Calculated properties

| crystal | space group | system | method | remark | result | lab value |
|---|---|---|---|---|---|---|
| Ru$_{2}$Si | - | (010) slab, about 8 Å thick | HSE12 | - | work function 4.84 eV | - |
| Nb$_{2}$Mo$_{2}$WAl | Cm | - | HSE12s | - | volume 16.2 Å³/atom | - |
| RaSrCdSb$_{2}$ | Cmc2$_{1}$ | - | DFT-PBEsol | - | transverse speed of sound in a polycrystal 1.769 km/s; elastic Debye temperature 178.4 K | - |
| Cs$_{2}$K$_{3}$NaI$_{6}$ | Cm | - | DFT-r2SCAN | - | electron effective mass 0.35 m_e | - |
| Mg$_{2}$PdAu$_{6}$ | C2/m | - | DFT-PBEsol | - | lowest optical phonon at the zone centre (negative if imaginary) 62.72 cm⁻¹ | - |
| Sc$_{3}$Rh$_{2}$ | P$\bar{3}$m1 | (0001) facet, 11.0 Å film | DFT-HSE06 | doubtful | density of states within about 0.2 eV of the Fermi level 0.642 states/eV per atom | - |
| cubic CaF$_{2}$ | - | (311) facet, 8.2 Å film | r2SCAN+D4 | - | ionization potential 7.36 eV | CaF2 (Fm-3m): ionisation energy 11.96 eV (printed as work function, counted from valence band top) |
| NbIr$_{3}$Al$_{2}$ | P4/mmm | - | DFT-r2SCAN | - | lattice constant a 2.920 Å; lattice constant c 10.02 Å; density 14.07 g/cm³; mean distance to the nearest neighbour 2.615 Å; mean distance from Al to its 8 nearest neighbours 2.579 Å | - |